DFT results

silver chromium disulfide (AgCrS₂) (R3m) by HSEsol → calculated band gap 1.77 eV